First-principles data

P-4m2 CdZnTe2(100) [zincblende (110)] on F-43m InSb(110) by HSE (remark: not checked against measurements) -> valence band offset ΔE$_{v}$ (positive if lower in InSb) -0.73 eV, conduction band offset ΔE$_{c}$ (positive if lower in InSb) 0.72 eV
Sc$_{2}$S$_{3}$(001)/Mg$_{3}$Nb$_{6}$O$_{11}$(11$\bar{2}$0) interface by r²SCAN+rVV10 with HSE06 band edges -> valence band offset ΔE$_{v}$ (positive if lower in Mg$_{3}$Nb$_{6}$O$_{11}$) -1.42 eV, conduction band offset ΔE$_{c}$ (positive if lower in Mg$_{3}$Nb$_{6}$O$_{11}$) -0.67 eV
t-ZrO$_{2}$(001)/AgYTe$_{2}$(001) interface by r²SCAN+rVV10 with HSE06 band edges -> valence band offset ΔE$_{v}$ (positive if lower in AgYTe$_{2}$) -3.98 eV, conduction band offset ΔE$_{c}$ (positive if lower in AgYTe$_{2}$) 0.28 eV
AgCoO$_{2}$(0001)/MoSe$_{2}$(0001) interface by r²SCAN+rVV10 with HSE06 band edges -> valence band offset ΔE$_{v}$ (positive if lower in MoSe$_{2}$) -0.18 eV, conduction band offset ΔE$_{c}$ (positive if lower in MoSe$_{2}$) 1.22 eV
F-43m CdSe(110) on P-4m2 CdZnTe2(100) [zincblende (110)], fit 3 by HSE (remark: this method missed its lab check) -> valence band offset ΔE$_{v}$ (positive if lower in CdZnTe$_{2}$) -0.79 eV, conduction band offset ΔE$_{c}$ (positive if lower in CdZnTe$_{2}$) -0.93 eV
BaMg$_{2}$Sb$_{2}$(0001)/SnNb$_{2}$O$_{6}$(100) interface by r²SCAN+rVV10 with HSE06 band edges -> valence band offset ΔE$_{v}$ (positive if lower in SnNb$_{2}$O$_{6}$) 1.57 eV, conduction band offset ΔE$_{c}$ (positive if lower in SnNb$_{2}$O$_{6}$) 0.25 eV
cubic CdS(110)/ZnSnAs$_{2}$(110) interface by r²SCAN+rVV10 (remark: not checked against measurements) -> valence band offset ΔE$_{v}$ (positive if lower in ZnSnAs$_{2}$) -1.27 eV, conduction band offset ΔE$_{c}$ (positive if lower in ZnSnAs$_{2}$) -0.03 eV
SrZn$_{2}$As$_{2}$(10$\bar{1}$1)/hexagonal GaN(10$\bar{1}$0) interface by r²SCAN+rVV10 with HSE06 band edges -> valence band offset ΔE$_{v}$ (positive if lower in GaN) 2.09 eV, conduction band offset ΔE$_{c}$ (positive if lower in GaN) -0.02 eV